Calculated properties

formula, case, functional, remark, result
amorphous Ga-Zn mixed oxide with a molar Ga-to-Zn ratio of 2:1, metal with a share of the trapped electrons at an O vacancy (charge 0), LAK on r²SCAN geometries, such values missed their lab check; a learned potential made the glass; some sites include a lasting rearrangement of the glass, absolute ⁶⁷Zn C_Q (mean of 9 sites where that metal is Zn) 25.8 MHz; lowest absolute value of C_Q(⁶⁷Zn) across 9 Zn-occupied sites 7.2 MHz; 9-site maximum of the magnitude of C_Q = eQV_zz/h for Zn-67 where the atom in question is Zn 51.1 MHz; 1σ variation over 9 Zn sites in the unsigned ⁶⁷Zn NMR quadrupolar coupling C_Q 13.4 MHz; average absolute value of e²qQ/h (C_Q) for ⁷¹Ga at 52 such sites occupied by gallium 22.5 MHz; lowest absolute value of e²qQ/h (C_Q) for ⁷¹Ga among 52 such sites occupied by gallium 11.5 MHz
amorphous InGaZnO_x (In/Ga/Zn molar ratio 1/3/6), metal with a share of the trapped electrons at interstitial H (charge -1; with two electrons trapped on metals), LAK on r²SCAN geometries, such values missed their lab check; a learned potential made the glass; some sites may ionize in a larger cell; most sites include a lasting rearrangement of the glass; most sites are probably less stable than at charge +1, absolute ⁶⁷Zn C_Q (mean of 29 sites where that metal is Zn) 21.1 MHz; lowest absolute value of C_Q(⁶⁷Zn) across 29 Zn-occupied sites 7.3 MHz; 29-site maximum of the magnitude of C_Q = eQV_zz/h for Zn-67 where the atom in question is Zn 42.1 MHz; 1σ variation over 29 Zn sites in the unsigned ⁶⁷Zn NMR quadrupolar coupling C_Q 7.9 MHz
amorphous InGaZnO_x (In/Ga/Zn molar ratio 1/1/4), metal with a share of the trapped electrons at an O vacancy (charge 0), LAK on r²SCAN geometries, such values missed their lab check; a learned potential made the glass, absolute ⁶⁷Zn C_Q (mean of 22 sites where that metal is Zn) 19.8 MHz; lowest absolute value of C_Q(⁶⁷Zn) across 22 Zn-occupied sites 5.3 MHz; 22-site maximum of the magnitude of C_Q = eQV_zz/h for Zn-67 where the atom in question is Zn 40.0 MHz; 1σ variation over 22 Zn sites in the unsigned ⁶⁷Zn NMR quadrupolar coupling C_Q 9.2 MHz
amorphous InGaZnO_x (In/Ga/Zn molar ratio 2/3/1), metal with a share of the trapped electrons at interstitial H (charge -1; with two electrons trapped on metals), LAK on r²SCAN geometries, such values missed their lab check; a learned potential made the glass; some sites may ionize in a larger cell; some sites include a lasting rearrangement of the glass; most sites are probably less stable than at charge +1, absolute ⁶⁷Zn C_Q (mean of 4 sites where that metal is Zn) 15.7 MHz; lowest absolute value of C_Q(⁶⁷Zn) across 4 Zn-occupied sites 9.2 MHz; 4-site maximum of the magnitude of C_Q = eQV_zz/h for Zn-67 where the atom in question is Zn 23.7 MHz; 1σ variation over 4 Zn sites in the unsigned ⁶⁷Zn NMR quadrupolar coupling C_Q 6.1 MHz
amorphous InGaZnO_x (In/Ga/Zn molar ratio 1/2/1), nearest metal to an H on metal at interstitial H (charge -1), DFT (r2SCAN), such values missed their lab check; a learned potential made the glass; most sites include a lasting rearrangement of the glass; most sites probably have a lower form, absolute ⁶⁷Zn C_Q (mean of 12 sites where that metal is Zn) 22.8 MHz; lowest absolute value of C_Q(⁶⁷Zn) across 12 Zn-occupied sites 11.0 MHz; 12-site maximum of the magnitude of C_Q = eQV_zz/h for Zn-67 where the atom in question is Zn 36.1 MHz; 1σ variation over 12 Zn sites in the unsigned ⁶⁷Zn NMR quadrupolar coupling C_Q 7.5 MHz; mean abs(C_Q) of ⁶⁷Zn over 9 sites coordinated by 3 O and 1 H 23.5 MHz; mean abs(C_Q) of ⁶⁷Zn over 3 sites coordinated by 4 O and 1 H 20.9 MHz